DFT results

With ωB97M-V/SMD//B3LYP-D4 with 12 explicit outer waters, we obtain for the aqueous species Ba(H<sub>2</sub>PO<sub>4</sub>)(H<sub>2</sub>O)<sub>7</sub>⁺ (dodecahedral, singlet, ligand bound by 1 phosphoryl O, protonated at phosphoryl O ×2; ligand, in any protonation state: phosphate) a Σq_IAO(outer H2O) of 0.33 e.
Calculations on Ag on Al's site in α-Al2O3 (R-3c) (charge 0, spin 1, about C3 symmetry, nucleus: O with 3 Al at 1.82 to 1.95 Å and 1 Ag at 2.04 Å, 2.04 Å from the atom with the most spin, mean of 3 alike) with r2SCAN on HSE06 geometries (remark: in a test radical the isotropic part was over 25% off the all-electron value) yield a Fermi contact hyperfine coupling a<sub>iso</sub> of ¹⁷O of -32.4 MHz and a uniaxial hyperfine constant b of the oxygen-17 nucleus (A∥ = a + 2b) of -16.1 MHz.
Calculations on Sn_2/β-Si<sub>3</sub>N<sub>4</sub>(10-10), NH<sub>2</sub> density 4.5 nm⁻², NH density 4.5 nm⁻² (lowest total energy among the structures sampled, no cluster-surface reaction) with r2SCAN+rVV10 (remark: this method missed its lab check; may include a change of the surface itself) yield a −E<sub>form</sub> per atom of the adsorbed cluster, relative to isolated adatoms (positive = stable) of 0.65 eV, an energy required to detach a single atom from the cluster onto the bare surface as an isolated adatom of 1.31 eV and a binding energy per atom relative to free atoms (positive = bound) of 2.09 eV.
Calculations on SiHI<sub>2</sub>* → SiI<sub>2</sub>* + H* on the Sc/Si-terminated ScSi(010) surface (lattice constants c < a < b) with RPBE//rev-vdW-DF2 (remark: only an estimate, as no saddle converged; a reactant or product has no intact minimum; further bonds break past the saddle) yield a barrier height from the adsorbed reactant to the transition state of 0.40 eV.
Calculations on the band of the bend of OH bonded to Ga and In (the highest in wavenumber of 4 such; one mode per cell) at the reacting site after the step O-H* + O-WF5* → (O)2WF4* + HF (earlier: WF6 binds at O-H and loses F as HF) on a-InGaZnO<sub>4</sub> surface at a coverage of 6.9 OH/nm² (slab model with a cell area of 1.2 nm²) with rev-vdW-DF2 (remark: such values missed their lab check in r2SCAN+rVV10; one small patch, and a learned potential made the glass; the product may have lower forms) yield a harmonic frequency of 1120 cm⁻¹.
Calculations on an O atom (bonded to 2 Ga and 1 Zn; 2.45 Å from the defect) at an O vacancy holding one H (charge -1; as H on metal; the missing O was bonded to 1 In, 2 Ga and 1 Zn; nearest metals In at 1.6 Å, Ga at 2.0 Å, Ga at 2.1 Å, Zn at 2.7 Å and Ga at 3.5 Å) in amorphous In-Ga-Zn-O (In:Ga:Zn = 2:3:1) with DFT-r2SCAN (remark: not checked against measurements; a learned potential made the glass; it may ionize in a larger cell; metals trap two of the electrons, and in HSE06 such forms are almost never as stable as charge +1; without the cell's charged background, about 0.2 eV higher per unit of positive charge; with the core hole its sign may differ) yield an initial-state oxygen 1s core-electron binding energy minus its mean value in the film without defects of -0.15 eV and an initial-state oxygen 1s core-electron binding energy minus that of the same atom without the defect of -0.25 eV.
With r2SCAN+rVV10, we obtain for Pt(MeCp)Me3 adsorbed on bare monoclinic HfO2(001) (0.95 intact molecules per nm²) (remark: partly dissociated, with a bond stretched by over 18%; the surface is metastable, as it has a lower form; a bond of the surface opens) a shortest interfacial C-Hf bond, adsorbate C to substrate Hf of 2.38 Å, a shortest interfacial Pt-O bond, adsorbate Pt to substrate O of 2.21 Å, a largest change in platinum-carbon bond length on adsorption of 1.946 Å and a largest-magnitude change in C-C bond length on adsorption (signed) of -0.021 Å.
Calculations on a surface Cl atom (bonded to Al of the adsorbate; 2.5 Å above the adsorbate-free surface's top heavy atom) beside reacted AlMeCl2 (split into AlCl3 (with Cl from the slab, with no bond to the surface) and CH3 (on Si)) on Si(100)-(2×1):Cl with Cl–Si–Si–Cl dimers (θ = 0.85 nm⁻²) with r2SCAN+rVV10 (remark: other products may be lower) yield a bond length between surface Cl and adsorbate Al of 2.08 Å.